First-principles data

Compound, Space group, Case, Functional, Remark, Result
Mg2ZnSe2S, "Cmc2_1, orthorhombic", -, r²SCAN, -, highest thickness-shear piezoelectric coupling K² 4.3 %; thin-film piezo coefficient e31f (max.) 0.40 C/m²; maximum thin-film energy harvesting figure of merit 2.2 GPa
SrPdTeO6, "P312, trigonal", -, r²SCAN, -, percent change in lattice parameter a per 1% change in volume 0.18; percentage change in lattice constant c for a volume change of 1% 0.64
tetragonal spinel Zn2GeO4, -, negative charge carriers (e⁻), HSE06+SOC, -, thermoelectric power at 300 K and a carrier density of 1e+18 cm⁻³ -329 μV/K; thermoelectric power at 300 K and a carrier density of 1e+19 cm⁻³ -148 μV/K; thermoelectric power at 300 K and a carrier density of 1e+20 cm⁻³ -40 μV/K
Sr2RhO4, "I4_1/acd, tetragonal", at 300 K, r²SCAN, -, size of cubic forces relative to harmonic forces in per cent for classical thermal motion 18; four-phonon percentage of the total scattering rate of heat-carrying phonons 15; 100 × κ_C/(κ_P + κ_C) 13
Ba2IrO5, "Pnma, orthorhombic", -, r²SCAN and HSE06, -, static dielectric constant 19.4
Ag3SbS4, I-42m, holes, r²SCAN+SOC, "The undoped crystal's own electrons and holes change the coefficient by 10 μV/K or more up to 10¹⁹ per cm³ at 600 K and up to 10¹⁹ at 900 K, and the second set's often at heavier doping and lower temperature too. Those values, of which some even have their sign reversed, hang on the gap, and on giving electrons and holes the same relaxation time. r2SCAN usually makes a gap too narrow. HSE06 gives these bands a gap of 1.16 eV", thermoelectric power at 300 K and a carrier density of 1e+18 cm⁻³ 623 μV/K; thermoelectric power at 300 K and a carrier density of 1e+19 cm⁻³ 428 μV/K; thermoelectric power at 300 K and a carrier density of 1e+20 cm⁻³ 250 μV/K; thermoelectric power at 300 K and a carrier density of 1e+21 cm⁻³ 103 μV/K
BaLa2Cr2O7, "I4/mmm, tetragonal", -, r²SCAN+U, without LO-TO splitting, highest Γ-point phonon frequency 631 cm^-1
TaFeP, "Pnma, orthorhombic", negative charge carriers (e⁻), HSE06+SOC, -, thermoelectric power at 600 K and a carrier density of 1e+18 cm⁻³ -7 μV/K; thermoelectric power at 600 K and a carrier density of 1e+19 cm⁻³ -7 μV/K; thermoelectric power at 600 K and a carrier density of 1e+20 cm⁻³ -7 μV/K; thermoelectric power at 600 K and a carrier density of 1e+21 cm⁻³ -8 μV/K